Calculated properties

| Compound | Symmetry | Case | Functional | Remark | Result |
|---|---|---|---|---|---|
| rock-salt LaTe | Fm-3m | Sc substituting for La, 1 in 16 | PBE | - | cell parameter a 6.457 Å; mean dopant–neighbour distance over the 6 closest atoms 3.083 Å; ΔV_atom/V_atom -1.426 % |
| cubic IrSi | P213 | Ir_Si^0, Ir-rich environment, 32 atoms per supercell | LAK | doubtful: it includes the strain energy of another functional's geometry | energy of formation 1.76 eV |